Simulation summary

- RuCl₂(CO)₂ surface species on a RuAl(100) slab with aluminum termination: rev-vdW-DF2 maximum Ru–C bond distance in the adsorbate 1.97 angstrom, maximum C–O bond distance in the adsorbate 1.41 angstrom, r(Ru–Cl) within the adsorbate 2.66 angstrom